Calculated properties

formula	symmetry	functional	average volume per atom [Å³/atom]
AlZn$_5$Y$_6$	Cmmm	r2SCAN	22.8
Ti$_2$ZrGe	Cmcm	r2SCAN	18.2
BiPd$_9$La$_2$	P4/mmm	r2SCAN	18.1
KHgS$_2$O$_8$	P$\bar{3}$	r2SCAN	14.6
Au$_2$Cu$_5$Si	I4/mmm	r2SCAN	13.1
AuCoO$_2$	P6$_3$/mmc	r2SCAN+U	11.0
VTe$_3$	P2$_1$/m	r2SCAN+rVV10	27.7
PaMnRbN$_3$	P2$_1$/m	r2SCAN	19.5